Task: estimate the DFT (PBE) result for CrAs [#194].
Answer: E$_{form}$ -0.17 eV/atom

Q: What does SCAN give for ZrReS$_4$ [#187] (remark: doubtful: it includes the strain energy of another functional's geometry)?
A: The E$_{form}$ is -0.92 eV/atom.

Experimentally, ZrS2 (P-3m1) has a formation enthalpy of -135.3 kcal/mol (298 K).
Q: What does PET-OMAD-S (machine-learned potential) give for ZrS$_2$ [#141]?
A: The E$_{form}$ is -1.49 eV/atom.

Task: estimate the DFT (PBEsol) result for Ba$_2$Si$_3$Ge [#2].
Answer: E$_{form}$ -0.42 eV/atom

Q: What does TPSS give for Hf$_2$VCN$_2$ [#164] (remark: doubtful: it includes the strain energy of another functional's geometry)?
A: The E$_{form}$ is -1.31 eV/atom.

Q: What does DFT (PBE) give for L12 MnPt$_3$?
A: The E$_{form}$ is -0.33 eV/atom.

Task: estimate the DFT (PBE) result for ScMn$_2$OsB$_4$ [#63].
Answer: E$_{form}$ -0.42 eV/atom

Q: What does PBE+U give for BaSrCr$_4$O$_8$ [#71]?
A: The E$_{form}$ is -2.45 eV/atom.

Q: What does DFT-LDA give for H$_4$FeNiO$_4$ [#10]?
A: The E$_{form}$ is -1.21 eV/atom.

Q: What does MACE-MPA-0 (machine-learned potential) give for ZrNb$_5$N$_6$ [#12]?
A: The E$_{form}$ is -1.08 eV/atom.

Task: estimate the DFT (PBEsol) result for Hf2ZrS2Se4 [Cm] (remark: doubtful: it includes the strain energy of another functional's geometry).
Answer: E$_{form}$ -1.42 eV/atom

Task: estimate the MACE-MPA-0+D3(BJ) (machine-learned potential) result for defect chalcopyrite HgIn$_2$Te$_4$ [#82].
Answer: E$_{form}$ -0.25 eV/atom

Task: estimate the WC result for ScBi3O6 [R3] (remark: doubtful: it includes the strain energy of another functional's geometry).
Answer: E$_{form}$ -1.78 eV/atom

Q: What does DFT-LDA give for SnGe$_3$SSe$_3$ [#6] (remark: doubtful: it includes the strain energy of another functional's geometry)?
A: The E$_{form}$ is -0.28 eV/atom.

Task: estimate the RPBE result for Y2Al3BN6 [P3m1] (remark: doubtful: it includes the strain energy of another functional's geometry).
Answer: E$_{form}$ -0.96 eV/atom

Q: What does SevenNet-l3i5 (machine-learned potential) give for CoAu$_2$InSn [#156]?
A: The E$_{form}$ is 0.14 eV/atom.

Q: What does DFT-LDA give for Na$_6$ZnSn$_2$ [#12]?
A: The E$_{form}$ is -0.18 eV/atom.

Task: estimate the PBE+U result for Ca3RhCrO6 [R-3c].
Answer: E$_{form}$ -2.60 eV/atom

Task: estimate the r2SCAN meta-GGA result for HfTiGe$_2$ [#31] (remark: doubtful: it includes the strain energy of another functional's geometry).
Answer: E$_{form}$ -0.64 eV/atom

Task: estimate the r2SCAN meta-GGA result for La$_2$TiRuO$_6$ [#123].
Answer: E$_{form}$ -2.93 eV/atom

Task: estimate the PET-OMAD-S (machine-learned potential) result for ScInAlN$_3$ [#8].
Answer: E$_{form}$ -1.05 eV/atom

Q: What does DFT-LDA give for Al2PAs [R3m]?
A: The E$_{form}$ is -0.53 eV/atom.

Q: What does vdW-DF-cx give for LiLa4AgO8 [Cmmm]?
A: The E$_{form}$ is -2.85 eV/atom.

Q: What does DFT (PBEsol) give for Pb$_4$MgSnTe$_6$ [#164] (remark: doubtful: it includes the strain energy of another functional's geometry)?
A: The E$_{form}$ is -0.41 eV/atom.

Task: estimate the DFT (PBEsol) result for SbFeS3 [R3c].
Answer: E$_{form}$ -0.27 eV/atom

Task: estimate the DFT (PBEsol) result for sulvanite Cu$_3$NbSe$_4$ [#215].
Answer: E$_{form}$ -0.40 eV/atom

Q: What does PET-OMat-S (machine-learned potential) give for HfZr$_4$C$_2$N$_3$ [#166]?
A: The E$_{form}$ is -1.51 eV/atom.

Q: What does PBE+D3 give for Be$_2$Zn$_3$S$_3$Se$_2$ [#160] (remark: doubtful: it includes the strain energy of another functional's geometry)?
A: The E$_{form}$ is -0.82 eV/atom.

Q: What does DFT (PBEsol) give for 9R-BaMnO$_3$ (remark: not the ground state)?
A: The E$_{form}$ is -2.39 eV/atom.

Task: estimate the DFT (PBE) result for a sheet of ZrSn2STe4Se.
Answer: E$_{form}$ -0.43 eV/atom

Q: What does DFT (PBEsol) give for Sc$_2$HfO$_5$ [#36]?
A: The E$_{form}$ is -3.64 eV/atom.

Q: What does DFT (PBE) give for NbSn$_2$S$_6$ [#164] (remark: doubtful: it includes the strain energy of another functional's geometry)?
A: The E$_{form}$ is -0.51 eV/atom.